First-principles data

* Pd₅VTe [P4/mmm]: HSE06 magnetization M 0.00 μ_B/atom